Calculated properties

Compound & Symmetry & Case & Theory & Remark & Result \\
\hline
alpha-quartz O$_{2}$Si & P3$_{2}$21 & magnesium-on-silicon substitution neighboring a phosphorus-on-silicon substitution, M$_{tot}$ = 0 μ_B at q = +1, M$_{tot}$ = 1 μ_B at q = 0, metastable state at q = 0 & DD-r2SCAN & it has rearranged away from the named sites & configuration coordinate displacement ΔQ for the +1/0 transition 12.33 amu^½ Å; largest atom displacement on changing charge state, +1/0 1.23 Å \\
OZn & - & arsenic-on-oxygen substitution, total spin moment of 1 μB in the 0 charge state and 0 μB in the -1 charge state & DFT (r2SCAN) & - & configuration coordinate displacement ΔQ for the 0/-1 transition 2.43 amu^½ Å; largest atom displacement on changing charge state, 0/-1 0.12 Å \\